Simulation summary

When ScRhPtSn (space group I-4m2) is calculated with PET-MAD-S 1.6 (machine-learned potential), the ΔHf is -0.93 eV atom⁻¹.